DFT results

LaZnSi [#109], neutral H interstitial, 30-atom cell, from the pure elements | PBEsol | energy of formation -0.86 eV
Ca3Cu2Zn2Sb4 [#164], neutral Zn antisite on the Sb site (4-fold site), 44-atom cell | PBEsol | density of electronic states g(E) within roughly 0.4 eV on either side of the Fermi level 0.178 states/eV per atom
TiSn3S5Se3 [#6], Bi on the S site (site 1 of 5), 10% Bi | r2SCAN+D3(BJ) (remark: doubtful) | ⟨d⟩ from the doped site to its 3 NNs 2.860 Å
CoTeS, P on the S site in a sheet, 1 in 12 | r2SCAN+SOC (remark: doubtful) | workfunction 4.55 eV
strontium orthostannate [#138], Gd on the Sr site, 1 in 8 | PBEsol | lattice parameter a 5.839 Å | lattice parameter c 12.30 Å | ⟨d⟩ from the doped site to its 7 NNs 2.496 Å | change in average atomic volume 1.277 %
Ba3Ta2O7 [#139] | optB86b-vdW (remark: doubtful: it includes the strain energy of another functional's geometry) | ΔH_f -3.11 eV per atom
FrInO2 [#122], (110) surface, 6.7 Å film | r2SCAN+rVV10 | theoretical smallest direct gap 1.689 eV
Ra2TeF2 [I4/mmm], (100) surface, 8.9 Å film | r2SCAN | mean distance to the closest neighbouring atom 2.774 Å | height difference between the highest and lowest nuclei in the film 6.784 Å | min. internuclear distance 2.539 Å
La3Au2As4, (010) film, about 8 Å thick (on the ordered crystal's own axes), with Bi for the outermost As | HSE06 | workfunction 4.31 eV
Ti3Rh2Pt2 [#12] | r2SCAN | V/N 15.0 Å^3/atom
Hf2PtPdGe2 [Cm] | PBEsol | V/N 18.8 Å^3/atom
CaAsP2 [#2], neutral As vacancy, 32-atom cell, from the pure elements | SCAN (remark: doubtful: it includes the strain energy of another functional's geometry) | energy of formation 1.23 eV